Q: What does DFT-PBEsol give for rhombohedral Hg2SeTe [R-3m, No. 166]?
A: The average volume per atom is 25.1 Å³/atom.

Q: What does DFT-PBE give for B27 TiSi (pressurized to 20 GPa)?
A: The first-shell Si bond distance (max.) is 2.665 Å and the volumetric strain is -10.43 %.

Task: estimate the DFT-PBE result for tetragonal WSnO4 [P4/mmm, No. 123] (+2.4% isotropic strain within the (110) plane).
Answer: (110) out-of-plane strain -0.729 %

Task: estimate the PET-OMAD-S+D3(BJ) (machine-learned potential) result for Hf2TiS3Se3 [P3m1].
Answer: enthalpy of formation -1.43 eV/atom